the reaction 2 NiCp2(g) + 3/2 [AlCl3]2(g) + 13/2 H2(g) → Ni2Al3(s) + 4 CpH(g) + 9 HCl(g) by rev-vdW-DF2 (remark: this method missed its lab check, putting depositions too far uphill) -> electronic energy of reaction 5.95 eV, Δ_rG at 200 °C, p_i = 1 bar for every gas 3.87 eV, Δ_rG at 300 °C, p_i = 1 bar for every gas 3.38 eV, Δ_rG at 400 °C, p_i = 1 bar for every gas 2.92 eV
reaction 3 Cu(s) + Al(CH3)3(g) → Cu3Al(s) + 3/4 C(s) + 9/4 CH4(g) by rev-vdW-DF2 (remark: this method missed its lab check, putting depositions too far uphill) -> electronic energy of reaction -2.03 eV, Δ_rG at 200 °C, p_i = 1 bar for every gas -2.38 eV, Δ_rG at 300 °C, p_i = 1 bar for every gas -2.45 eV, Δ_rG at 400 °C, p_i = 1 bar for every gas -2.52 eV
reaction WBr5(g) + 5/4 CH3OH(g) → W(s) + 5/4 CO(g) + 5 HBr(g), per W atom deposited by RPBE//rev-vdW-DF2 (remark: this method missed its lab check, putting depositions too far uphill) -> electronic energy of reaction 2.55 eV, Δ_rG at 200 °C, p_i = 1 bar for every gas -0.60 eV, Δ_rG at 300 °C, p_i = 1 bar for every gas -1.13 eV, Δ_rG at 400 °C, p_i = 1 bar for every gas -1.65 eV
reaction Cu(hfac)(cod)(g) + 3/8 Si2H6(g) → Cu(s) + 3/4 SiH3OC(CF3)(CHC(CF3)(O))(g) + 5/8 cyclo[CH2CHCHCH2CHCHCHCH](g) + 3/8 cyclo[CHCHCHCHCHCHCHCH](g) + 3/8 C2H4(g) + 1/2 CO(g) + 3/2 HF(g), cod: 1,5-cyclooctadiene, hfac: hexafluoroacetylacetonate by optB88-vdW//rev-vdW-DF2 (remark: this method missed its lab check, putting depositions too far uphill) -> electronic energy of reaction 1.26 eV, Δ_rG at 200 °C, p_i = 1 bar for every gas -1.11 eV, Δ_rG at 300 °C, p_i = 1 bar for every gas -1.56 eV, Δ_rG at 400 °C, p_i = 1 bar for every gas -2.00 eV
reaction 2 HfSi(s) + Si2H6(g) → 2 HfSi2(s) + 3 H2(g) by rev-vdW-DF2 (remark: not checked against measurements) -> electronic energy of reaction -0.71 eV, Δ_rG at 200 °C, p_i = 1 bar for every gas -1.73 eV, Δ_rG at 300 °C, p_i = 1 bar for every gas -1.91 eV, Δ_rG at 400 °C, p_i = 1 bar for every gas -2.10 eV
HfF4/N2H4 process 3 HfF4 (gas) + 6 N2H4 (gas) -> Hf3N4 (solid) + 2 N2 (gas) + 4 NH3 (gas) + 12 HF (gas) by r2SCAN+rVV10//rev-vdW-DF2 (remark: this method missed its lab check, putting depositions too far uphill) -> electronic energy of reaction 2.33 eV, Δ_rG at 200 °C, p_i = 1 bar for every gas -3.77 eV, Δ_rG at 300 °C, p_i = 1 bar for every gas -4.86 eV, Δ_rG at 400 °C, p_i = 1 bar for every gas -5.97 eV
reaction Ru(Me-amd)2(CO)2(g) + chd(g) → Ru(s) + cyclo[CH2CH2CH2CH2CHCH](g) + 2 CH3NC(CH3)NCH2(g) + 2 CO(g), Me-amd: N,N'-dimethylacetamidinate, chd: 1,3-cyclohexadiene by optB88-vdW//rev-vdW-DF2 (remark: this method missed its lab check, putting depositions too far uphill) -> electronic energy of reaction 3.35 eV, Δ_rG at 200 °C, p_i = 1 bar for every gas 0.98 eV, Δ_rG at 300 °C, p_i = 1 bar for every gas 0.54 eV, Δ_rG at 400 °C, p_i = 1 bar for every gas 0.10 eV
reaction Ti(N(CH3)2)2Cl2(g) + NH3(g) → TiN(s) + 3/2 HN(CH3)2(g) + 1/2 CH3NCH2(g) + 2 HCl(g) by rev-vdW-DF2 (remark: this method missed its lab check, putting depositions too far uphill) -> electronic energy of reaction 1.38 eV, Δ_rG at 200 °C, p_i = 1 bar for every gas -0.03 eV, Δ_rG at 300 °C, p_i = 1 bar for every gas -0.27 eV, Δ_rG at 400 °C, p_i = 1 bar for every gas -0.50 eV
reaction Co(Me-amd)2(g) + 2 SiH2I2(g) → CoSi2(s) + 2 C2H2(g) + 4 HCN(g) + 7 H2(g) + 2 I2(g), Me-amd: N,N'-dimethylacetamidinate by optB88-vdW//rev-vdW-DF2 (remark: this method missed its lab check, putting depositions too far uphill) -> electronic energy of reaction 12.06 eV, Δ_rG at 200 °C, p_i = 1 bar for every gas 2.94 eV, Δ_rG at 300 °C, p_i = 1 bar for every gas 1.39 eV, Δ_rG at 400 °C, p_i = 1 bar for every gas -0.19 eV
ZrI4(g) + 4 SiH4(g) → ZrSi2(s) + 2 SiI2(g) + 8 H2(g) by r2SCAN+rVV10//rev-vdW-DF2 (remark: this method missed its lab check, putting depositions too far uphill) -> electronic energy of reaction 3.41 eV, Δ_rG at 200 °C, p_i = 1 bar for every gas 0.35 eV, Δ_rG at 300 °C, p_i = 1 bar for every gas -0.21 eV, Δ_rG at 400 °C, p_i = 1 bar for every gas -0.80 eV
reaction Co(Me-amd)2(g) + 3/2 chd(g) → Co(s) + 13/2 C2H4(g) + 4 HCN(g), Me-amd: N,N'-dimethylacetamidinate, chd: 1,3-cyclohexadiene by r2SCAN+rVV10//rev-vdW-DF2 (remark: this method missed its lab check, putting depositions too far uphill) -> electronic energy of reaction 8.41 eV, Δ_rG at 200 °C, p_i = 1 bar for every gas 1.64 eV, Δ_rG at 300 °C, p_i = 1 bar for every gas 0.39 eV, Δ_rG at 400 °C, p_i = 1 bar for every gas -0.86 eV
deposition of MoSi2(s) from MoBr4(g) and 10/3 SiH3N(CH3)2(g) releasing 4/3 SiHBr3(g), 10/3 CH3NCH2(g) and 6 H2(g) by r2SCAN+rVV10//rev-vdW-DF2 (remark: this method missed its lab check, putting depositions too far uphill) -> electronic energy of reaction 1.63 eV, Δ_rG at 200 °C, p_i = 1 bar for every gas -2.59 eV, Δ_rG at 300 °C, p_i = 1 bar for every gas -3.32 eV, Δ_rG at 400 °C, p_i = 1 bar for every gas -4.05 eV
reaction HfCpCl3(g) + 3 SiH2Cl2(g) → HfSi(s) + CpH(g) + 2 SiHCl3(g) + 3 HCl(g) by RPBE//rev-vdW-DF2 (remark: this method missed its lab check, putting depositions too far uphill) -> electronic energy of reaction 3.67 eV, Δ_rG at 200 °C, p_i = 1 bar for every gas 2.57 eV, Δ_rG at 300 °C, p_i = 1 bar for every gas 2.35 eV, Δ_rG at 400 °C, p_i = 1 bar for every gas 2.13 eV
HfCl4(g) + 8 SiH3Cl(g) → HfSi2(s) + 6 SiCl2(g) + 12 H2(g) by RPBE//rev-vdW-DF2 (remark: this method missed its lab check, putting depositions too far uphill) -> electronic energy of reaction 8.92 eV, Δ_rG at 200 °C, p_i = 1 bar for every gas 3.08 eV, Δ_rG at 300 °C, p_i = 1 bar for every gas 2.00 eV, Δ_rG at 400 °C, p_i = 1 bar for every gas 0.91 eV
reaction Mo(CH2CHCH2)Cp(CO)2(g) + 7 O2(g) → Mo(s) + 6 CO2(g) + 4 CO(g) + 5 H2(g) by r2SCAN+rVV10//rev-vdW-DF2 (remark: this method missed its lab check, putting depositions too far uphill) -> electronic energy of reaction -22.65 eV, Δ_rG at 200 °C, p_i = 1 bar for every gas -27.86 eV, Δ_rG at 300 °C, p_i = 1 bar for every gas -28.76 eV, Δ_rG at 400 °C, p_i = 1 bar for every gas -29.67 eV
reaction Pt(MeCp)(CH3)3(g) + 26 O3(g) → Pt(s) + 9 CO2(g) + 26 O2(g) + 8 H2O(g) by rev-vdW-DF2 (remark: this method missed its lab check, putting depositions too far uphill) -> electronic energy of reaction -89.12 eV, Δ_rG at 200 °C, p_i = 1 bar for every gas -99.44 eV, Δ_rG at 300 °C, p_i = 1 bar for every gas -101.69 eV, Δ_rG at 400 °C, p_i = 1 bar for every gas -103.88 eV